DFT results

| crystal | case | functional | remark | thermochemical onset at 0 K [eV] |
|---|---|---|---|---|
| electron-attachment-induced cleavage of vapor-phase HCN into neutral CN and the atomic hydrogen anion | parent molecule: hydrogen cyanide | B2GP-PLYP-D3(BJ)//ωB97X-D3(BJ) | not checked against measurements | 5.00 |
| gas-phase dissociative electron attachment e⁻ + Ge(allyl)2 → Ge(allyl) + allyl⁻ | - | B2GP-PLYP-D3(BJ)//ωB97X-D3(BJ) | not checked against measurements | 1.60 |
| formation of the AsH3⁺/TiF4⁻ ion pair in electron collisions with free TiF4(AsH3) molecules | - | r2SCAN-D4//ωB97X-D3(BJ) | not checked against measurements | 8.70 |
| the gas-phase dissociative ionization e⁻ + Mo(NtBu)F → Mo(NtBu)⁺ + F + 2 e⁻ | - | PBE0-D3(BJ)//ωB97X-D3(BJ) | not checked against measurements | 12.03 |